| crystal | case | theory | remark | result |
|---|---|---|---|---|
| hydroxylated α-cristobalite SiO2(101) with 4.9 single silanols per nm² | reaction O-Hf(C5H5)(NMe2)2* + H → O-Hf(C5H5)(NMe2)* + HNMe2 (ligand's removal by a hydrogen atom; following O-H* + HfCp(NMe2)3 → O-Hf(C5H5)(NMe2)2* + HNMe2; the grafted Hf is bonded to one O of the surface), 1.63 nm² cell | transition-state theory on RPBE//r2SCAN+rVV10 | not checked against measurements; the surface has already gained unpaired spins | base-10 logarithm of the rate constant (s⁻¹) at 100 °C, with the adsorbed state as the initial state 10.9; base-10 logarithm of the rate constant (s⁻¹) at 200 °C, with the adsorbed state as the initial state 11.4 |
| clean Si(001)-2×1 with +1.5% in-plane biaxial strain | reaction GeH4(g) → GeH3* + H* (dissociative adsorption) at the two atoms of one dimer (bare Si and bare Si), 2.44 nm² cell | transition-state theory on r2SCAN+rVV10 | this method missed its lab check on barriers | base-10 logarithm of the rate constant (s⁻¹) at 800 °C, with the adsorbed state as the initial state 10.9; base-10 logarithm of the rate constant (s⁻¹) at 1000 °C, with the adsorbed state as the initial state 11.1 |
| clean 2×1-reconstructed Si(001) with two top layers of Ge | reaction AsH3(g) → AsH2* + H* (dissociative adsorption) at the two atoms of one dimer (bare Ge and bare Ge), 2.36 nm² cell | transition-state theory on rev-vdW-DF2//r2SCAN+rVV10 | r2SCAN+rVV10 missed its lab check on barriers | base-10 logarithm of the rate constant (s⁻¹) at 800 °C, with the adsorbed state as the initial state 9.0; base-10 logarithm of the rate constant (s⁻¹) at 1000 °C, with the adsorbed state as the initial state 9.5 |
| otherwise clean Ge(001)-2×1, strained by −1.5% in its plane | reaction Cl* + H* → HCl(g) (recombinative desorption) at the two atoms of one dimer (Ge-Cl and Ge-H), 2.48 nm² cell | transition-state theory on rev-vdW-DF2//r2SCAN+rVV10 | r2SCAN+rVV10 missed its lab check on barriers; the products lie above the transition state | log10 of the rate constant in s⁻¹ at 300 °C 1.4; log10 of the rate constant in s⁻¹ at 400 °C 3.1; log10 of the rate constant in s⁻¹ at 500 °C 4.4 |